DFT results

Crystal & Symmetry & Case & Method & Remark & Result \\
\hline
Ba5Sr3Zn4S12 & Pm & - & LDA & doubtful: it includes the strain energy of another functional's geometry & mixing energy relative to Sr$_2$ZnS$_3$ and Ba$_2$ZnS$_3$ in the Pnma structure 1.714 meV/atom \\
ordered Sc$_{0.5}$In$_{0.5}$N & R$\bar{3}$m & (10$\bar{1}$0)-oriented surface, 3.8 Å film & MACE-MPA-0 (machine-learned potential) & - & specific surface energy 1.50 J/m^2 \\
strontium copper arsenide SrCu$_2$As$_2$ & I4/mmm & (100)-oriented surface, 8.3 Å film & PBEsol & - & specific surface energy 0.88 J/m^2 \\
corundum-type In$_2$O$_3$ & - & neutral oxygen-site vacancy (V$_{\mathrm{O}}$), 30-atom cell, O-rich & PBE & - & E$_f$ 3.62 eV \\
tantalum molybdenum nitride TaMoN$_2$ & P$\bar{3}$m1 & (10$\bar{1}$0)-oriented surface, 9.9 Å film & PBEsol & - & density of states within about 0.2 eV of the Fermi energy 0.406 states/eV per atom \\
ordered Hf$_{0.25}$Zr$_{0.25}$Ti$_{0.5}$O$_2$ & P$\bar{4}$m2 & - & PBE & - & mass per unit volume 6.335 g cm⁻³; mean NN distance 1.988 Å; lattice constant a 3.509 Å; cell parameter along the c axis 10.51 Å; average bond length from Zr to its 4 closest atoms 2.019 Å; average bond length from Ti to its 4 closest atoms 1.962 Å \\
InGaSe3 & R3c & - & r2SCAN & doubtful: it includes the strain energy of another functional's geometry & ΔH$_f$ -0.55 eV atom⁻¹ \\
ordered Zn$_{0.5}$Cd$_{0.5}$Ga$_2$O$_4$ & F$\bar{4}$3m & - & PBEsol & - & atomic volume 11.0 Å³/atom \\